transition-state theory on ωB97M-V//r2SCAN+rVV10 predicts that methoxo(methyl)bis(methylcyclopentadienyl)hafnium adsorbed on methylated a-SiO2 slab modeling SiOCH, bearing 2.8 Si-CH3 groups and 1.4 OH groups per nm² (1.45 nm² cell) (remark: not checked against measurements; one patch of a glass that a learned potential made; the slab may have a lower form) has a Arrhenius activation energy of molecular desorption (250 °C) of 1.06 eV, a log10 of the rate constant of molecular desorption in s⁻¹ (150 °C) of 7.8, a log10 of the rate constant of molecular desorption in s⁻¹ (250 °C) of 10.2, a log10 of the rate constant of molecular desorption in s⁻¹ (350 °C) of 11.8 and a log10 of the rate constant of molecular desorption in s⁻¹ (450 °C) of 13.0. transition-state theory on rev-vdW-DF2//r2SCAN+rVV10 gives FC6H4NH2 adsorbed on amorphous Al2O3 with 7.2 OH per nm² (1.11 nm² cell) (remark: not checked against measurements; one patch of a glass that a learned potential made; the slab has a lower form) a Arrhenius activation energy of molecular desorption (250 °C) of 1.16 eV, a log10 of the rate constant of molecular desorption in s⁻¹ (150 °C) of 4.5, a log10 of the rate constant of molecular desorption in s⁻¹ (250 °C) of 7.2, a log10 of the rate constant of molecular desorption in s⁻¹ (350 °C) of 9.0 and a log10 of the rate constant of molecular desorption in s⁻¹ (450 °C) of 10.2. transition-state theory on r2SCAN+rVV10 gives bis(cyclopentadienyl)dimethylhafnium adsorbed on a full inhibitor layer of ethanol (bound by EtOH → C2H5O* + ½ H2; 6.7 per nm²), less one molecule per cell, on clean (110) surface of tungsten (1.48 nm² cell) (remark: not checked against measurements; the reference layer relaxed to a lower form; with estimated vibrations) a Arrhenius activation energy of molecular desorption (250 °C) of 0.59 eV, a log10 of the prefactor of molecular desorption in s⁻¹ (250 °C) of 17.8, a log10 of the rate constant of molecular desorption in s⁻¹ (150 °C) of 10.8, a log10 of the rate constant of molecular desorption in s⁻¹ (250 °C) of 12.1 and a log10 of the rate constant of molecular desorption in s⁻¹ (350 °C) of 13.0. transition-state theory on HSE06-D3(BJ)//r2SCAN+rVV10 gives methoxo(methyl)bis(methylcyclopentadienyl)hafnium adsorbed on a-Si3N4 with 4.3 NH2/nm² and 4.3 NH/nm² (1.16 nm² cell) (remark: not checked against measurements; one patch of a glass that a learned potential made; the slab has a lower form) a Arrhenius activation energy of molecular desorption (250 °C) of 1.09 eV, a log10 of the rate constant of molecular desorption in s⁻¹ (150 °C) of 6.7, a log10 of the rate constant of molecular desorption in s⁻¹ (250 °C) of 9.2, a log10 of the rate constant of molecular desorption in s⁻¹ (350 °C) of 10.9 and a log10 of the rate constant of molecular desorption in s⁻¹ (450 °C) of 12.0. transition-state theory on optB88-vdW//r2SCAN+rVV10 gives bis(cyclopentadienyl)ruthenium adsorbed on a full inhibitor layer of bis(dimethylamino)dimethylsilane (bound by SiMe2(NMe2)2 → SiC6H17N2* + ½ H2; 1.9 per nm²) on clean (0001) surface of ruthenium (1.57 nm² cell) (remark: not checked against measurements; with estimated vibrations) a Arrhenius activation energy of molecular desorption (250 °C) of 0.77 eV, a log10 of the rate constant of molecular desorption in s⁻¹ (150 °C) of 7.1, a log10 of the rate constant of molecular desorption in s⁻¹ (250 °C) of 8.9 and a log10 of the rate constant of molecular desorption in s⁻¹ (350 °C) of 10.1. transition-state theory on ωB97M-V//r2SCAN+rVV10 gives dicarbonyl(cyclopentadienyl)(ethyl)ruthenium adsorbed on amorphous HfO2 with 6.7 OH per 100 Å² of surface (1.19 nm² cell) (remark: not checked against measurements; one patch of a glass that a learned potential made) a Arrhenius activation energy of molecular desorption (250 °C) of 0.99 eV, a log10 of the rate constant of molecular desorption in s⁻¹ (150 °C) of 6.4, a log10 of the rate constant of molecular desorption in s⁻¹ (250 °C) of 8.7, a log10 of the rate constant of molecular desorption in s⁻¹ (350 °C) of 10.2 and a log10 of the rate constant of molecular desorption in s⁻¹ (450 °C) of 11.3.